{"formula": "(101) surface of α-cristobalite SiO2 with 4.9 Q³ silanols per nm²", "case": "reaction O-Pd(acac)* + HCOOH → O-Pd(O2CH)* + Hacac (co-reactant's ligand exchange; following O-H* + Pd(acac)2 → O-Pd(acac)* + Hacac; the grafted Pd is bonded to one O and one OH of the surface), 1.63 nm² surface cell", "xc": "transition-state theory on RPBE//r2SCAN+rVV10", "remark": "r2SCAN+rVV10 missed its lab check on barriers", "common logarithm of the reaction rate in s⁻¹ per open site under 1 Torr of reactant gas at 100 °C": -12.3, "common logarithm of the reaction rate in s⁻¹ per open site under 1 Torr of reactant gas at 200 °C": -9.5, "common logarithm of the reaction rate in s⁻¹ per open site under 1 Torr of reactant gas at 300 °C": -7.7, "common logarithm of the reaction rate in s⁻¹ per open site under 1 Torr of reactant gas at 400 °C": -6.4, "log10 of the rate constant (s⁻¹) for reaction from the adsorbed state at 100 °C": -3.0, "log10 of the rate constant (s⁻¹) for reaction from the adsorbed state at 200 °C": 0.3}
{"formula": "amorphous Si3N4 surface terminated with 4.3 NH2 and 4.3 NH per nm²", "case": "etch step (*N)2(*NH)Si(NH2) + HF(g) → (*N)2SiF(NH2)···*NH2 (HF adding across the Si-N back bond (to *NH), with a neighbouring group of the surface as the proton's relay), Si with initial-state bonds to N at 1.71, 1.71, 1.81 and 1.85 Å, in a 1.16 nm² cell", "xc": "transition-state theory on r2SCAN+rVV10", "remark": "this method missed its lab check on barriers; a higher saddle may lie on the way; its edge-sharing tetrahedra may be unusually reactive; one patch of a glass that a learned potential made; one site of one small amorphous model; the saddle covers only a later part of the step; the surface is metastable, as it has a lower form", "log10 of the elementary-step rate per free surface site in s⁻¹ from the gas at p = 1 Torr and T = 250 °C": -4.6, "log10 of the elementary-step rate per free surface site in s⁻¹ from the gas at p = 1 Torr and T = 600 °C": -1.8, "log10 of the rate constant in s⁻¹ for reaction from the adsorbed state at 25 °C": -13.4, "log10 of the rate constant in s⁻¹ for reaction from the adsorbed state at 250 °C": -1.9, "log10 of the rate constant in s⁻¹ for reaction from the adsorbed state at 600 °C": 4.3}